First-principles data

In3Rh4Sc [Pmmm, orthorhombic], ε_[010] = -1.5%, uniaxial by DFT (PBEsol) => density of states within about 0.2 eV of the Fermi level 0.269 states/eV per atom, energy relative to the unstrained cell 1.750 meV/atom, uniaxial stress, positive in tension -2.126 GPa